DFT results

[r2SCAN+U and HSE06] MgV4O10 [P-1]: strongest infrared line = 694 cm-1, strongest infrared line's intensity = 5071 km/mol, total infrared intensity = 21792 km/mol, highest polar longitudinal frequency = 1006 cm-1
[r2SCAN+U+rVV10 and PBEsol+U] Rb3Ti2Br9 [Cmc21]: strongest infrared line = 254 cm-1, strongest infrared line's intensity = 378 km/mol, total infrared intensity = 1987 km/mol, highest polar longitudinal frequency = 304 cm-1
[r2SCAN meta-GGA] double perovskite Sr2LuIrO6: mean on site force constant (Sr) = 86 N/m, mean on site force constant (Lu) = 250 N/m, mean on site force constant (Ir) = 698 N/m, mean on site force constant (O) = 170 N/m
[r2SCAN+U] Ca2ZrWO6 [P21/c]: vibrational free energy (50 K) = 61 meV/atom, vibrational free energy (100 K) = 59 meV/atom, vibrational free energy (200 K) = 50 meV/atom, vibrational free energy (298 K) = 33 meV/atom, vibrational free energy (600 K) = -58 meV/atom, vibrational free energy (1000 K) = -233 meV/atom
[r2SCAN meta-GGA] LaAg2Si2 [I4/mmm]: plasma energy = 4.3 eV, root mean square Fermi speed = 0.74 ×10⁶ m/s, states of both spins at Fermi level = 0.26 per eV per atom, electron phonon coupling lambda = 0.24, transport electron phonon coupling = 0.24, phonon energy below which half of the transport coupling lies = 14 meV
[r2SCAN meta-GGA] K6Pb2O5 [P-1]: rms displacement along one axis at 298 K (K) = 0.143 Å, rms displacement along one axis at 298 K (Pb) = 0.116 Å, rms displacement along one axis at 298 K (O) = 0.131 Å
[r2SCAN with spin–orbit coupling] lanthanum zirconate (La2Zr2O7) [Cmc21], electrons as charge carriers: Seebeck coefficient at 900 K (doping 1e+18 per cm³) = -686 μV/K, Seebeck coefficient at 900 K (doping 1e+19 per cm³) = -487 μV/K, Seebeck coefficient at 900 K (doping 1e+20 per cm³) = -289 μV/K, Seebeck coefficient at 900 K (doping 1e+21 per cm³) = -96 μV/K
[r2SCAN meta-GGA] MgV2O6 [C2/c]: highest polar longitudinal frequency = 1052 cm-1
[r2SCAN+rVV10] CaZn(TeO3)2 [C2/c] (remark: without LO-TO splitting): top optical phonon = 810 cm-1
[r2SCAN with spin–orbit coupling] potassium tetrachloroaurate(III) (KAuCl4) [P21/c] (remark: The undoped crystal's own electrons and holes change the coefficient by 10 μV/K or more up to 10¹⁸ per cm³ at 900 K, and the second set's often at heavier doping and lower temperature too. Those values hang on the gap, and on giving electrons and holes the same relaxation time. r2SCAN usually makes a gap too narrow. HSE06 gives these bands a gap of 2.59 eV; The holes are so heavy that they may hop rather than move in bands, which the calculation assumes): undoped Seebeck coefficient (900 K) = -691 μV/K
[r2SCAN+rVV10] gadolinium sesquichloride (Gd2Cl3) [C2/m] (remark: may be too low, without LO-TO splitting): highest phonon frequency = 252 cm-1
[HSE06 with spin–orbit coupling] BiInSe2 [R3m], holes: Seebeck coefficient at 300 K (doping 1e+18 per cm³) = 290 μV/K, Seebeck coefficient at 300 K (doping 1e+19 per cm³) = 130 μV/K, Seebeck coefficient at 300 K (doping 1e+20 per cm³) = 104 μV/K, Seebeck coefficient at 300 K (doping 1e+21 per cm³) = 42 μV/K
[r2SCAN meta-GGA] LiScPdGe [F-43m]: rms displacement along one axis at 0 K (Li) = 0.086 Å, rms displacement along one axis at 0 K (Sc) = 0.045 Å, rms displacement along one axis at 0 K (Pd) = 0.039 Å, rms displacement along one axis at 0 K (Ge) = 0.040 Å
[r2SCAN meta-GGA] CdAl4As4Se [R3m], temperature: 300 K: lattice thermal conductivity within one 100 nm grain (a) = 12 W/(m K), lattice thermal conductivity within one 100 nm grain (b) = 12 W/(m K), lattice thermal conductivity within one 100 nm grain (c) = 1.9 W/(m K)
[HSE06 with spin–orbit coupling] scandium(III) telluride (Sc2Te3) [C2/m], holes: Seebeck coefficient at 600 K (doping 1e+18 per cm³) = 55 μV/K, Seebeck coefficient at 600 K (doping 1e+19 per cm³) = 212 μV/K, Seebeck coefficient at 600 K (doping 1e+20 per cm³) = 102 μV/K
[r2SCAN with spin–orbit coupling] CdGaSbTe [R3m] (remark: The undoped crystal's own electrons and holes change the coefficient by 10 μV/K or more up to 10¹⁸ per cm³ at 300 K, up to 10¹⁹ at 600 K and up to 10¹⁹ at 900 K, and the second set's often at heavier doping and lower temperature too. Those values, of which some even have their sign reversed, hang on the gap, and on giving electrons and holes the same relaxation time. r2SCAN usually makes a gap too narrow. HSE06 gives these bands a gap of 0.41 eV): undoped conductivity over relaxation time (a, 300 K) = 0.081 ×10¹⁸ per Ω m s, undoped conductivity over relaxation time (a, 600 K) = 0.59 ×10¹⁸ per Ω m s, undoped conductivity over relaxation time (a, 900 K) = 1.6 ×10¹⁸ per Ω m s, undoped conductivity over relaxation time (c, 300 K) = 0.034 ×10¹⁸ per Ω m s, undoped conductivity over relaxation time (c, 600 K) = 0.23 ×10¹⁸ per Ω m s, undoped conductivity over relaxation time (c, 900 K) = 0.52 ×10¹⁸ per Ω m s